DFT results

- ordered CdS$_{0.5}$Se$_{0.5}$ (I$\bar{4}$2d): HSE12 calculated largest energy gap near the Fermi level 2.108 eV, calculated energy of the lowest unoccupied state relative to the highest occupied state 2.108 eV
- Nb$_2$IrCo$_3$ (P6$_3$/mmc): DFT-r2SCAN mean atomic volume 13 Å³ per atom
- La2ScZn3Ga4 (C222), Ag substituting for Zn (4-fold site), 1 in 9: DFT-PBEsol substitution energy 0.1 eV
- YCuOSe(1 0 0) (P4/nmm), 5.8 Å film: DFT-PBEsol calculated band-gap energy 0.5 eV [experiment: bulk YCuOSe (P4/nmm): optical gap 2.58 eV (polycrystal, bulk sample)]
- CoAsTe(0 0 1) (P2$_1$3), 8.9 Å film: DFT-r2SCAN electron affinity 4.7 eV
- BaPtPdAl$_2$ (Cmme): DFT-PBEsol unit-cell edge length a 6.275 Å, lattice parameter b 6.351 Å, length of lattice vector c 10.30 Å
- BaIrO3 (P63mc), (10-10) surface, 19.8 Å film: DFT-HSE06 average DOS within approximately ±0.2 eV of the Fermi level 0.298 states/eV per atom
- LaYGeSe (R3m), neutral Ge-on-Se antisite, 28-atom cell, from the pure elements: PET-OMat-S (machine-learned potential) formation energy E$_f$ 2.8 eV
- Be$_{12}$Nb (I4/mmm), neutral missing Be atom (12-fold site), 52-atom cell, Nb-rich: vdW-DF3-opt2 (remark: doubtful: it includes the strain energy of another functional's geometry) formation energy E$_f$ 1.4 eV
- Ba$_3$MgGe$_2$(0 1 0) (Ibam), 15.3 Å film: HSE12+SOC electron affinity 1.6 eV
- AuCu$_4$ (I4/mmm): DFT (LDA) (remark: doubtful: it includes the strain energy of another functional's geometry) ΔE$_f$ 0.0 eV/atom
- Y$_2$ZnIn(1 1 0) (Fm$\bar{3}$m), 12.8 Å film: r2SCAN+SOC WF 3.7 eV
- GaAlBAs$_2$P (C2): DFT-HSE06 energy relative to the composition-weighted average of GaAlBP$_3$ and GaAlBAs$_3$ in their Imm2 forms 9.999 meV per atom
- Hf$_3$V$_3$Nb$_2$Co$_4$ (I4/mmm): DFT-HSE06 average DOS within approximately ±0.4 eV of the Fermi level 0.568 states/eV per atom, spin polarization P close to the Fermi level 1.84 %, maximum local spin moment 1.619 Bohr magnetons
- Zn$_3$Ta$_2$O$_8$ (C2/c), substitutional P on the O site (site 4 of 4), 1 in 16: r2SCAN+D3(BJ)-ATM substitution energy 5.6 eV
- Ti$_3$Nb$_2$Ru$_5$(1 0 1) (P4/mmm), 9.0 Å film: PET-OMat-S (machine-learned potential) surface energy per unit area 2.6 J m⁻²
- ordered Hg$_{0.25}$Zn$_{0.75}$S$_{0.25}$Te$_{0.75}$ (Amm2): HISS calculated E$_g$ (direct) 1.290 eV
- Ti$_2$Pt$_2$GaSb(1 1 0) (I$\bar{4}$2d), 6.4 Å film: DFT-PBEsol surface energy per unit area 1.8 J m⁻²
- wurtzite InP (P63mc), Mo substituting for In, 1 in 18: vdW-DF2 total spin moment m$_s$ of the cell 1.002 Bohr magnetons, maximum local spin moment 0.662 Bohr magnetons
- Ni$_4$Au$_2$Sn$_7$(1 0 0) (C2/m), 13.2 Å film: r2SCAN+rVV10 surface energy per unit area 1.1 J m⁻²
- Ca2ZnGa6 (C2/m), (110) surface, 10.1 Å film: HISS (remark: doubtful: the cells may differ in a second way, such as a distortion that only some of them made, so their differences needn't come from the stated change) WF 3.3 eV
- Mg5Zn4Al4 (I4/m), (101) surface, 3.8 Å film: PBEsol+D3(BJ) (remark: doubtful) average DOS within approximately ±0.2 eV of the Fermi level 0.536 states/eV per atom
- Sr$_2$MgP$_2$ (Cmc2$_1$): DFT (LDA) conduction-band effective mass 0.35 m₀
- nickel monoboride (NiB) (Cmcm), (0 0 1) face, 10.4 Å film: DFT-r2SCAN surface energy per unit area 2.7 J m⁻²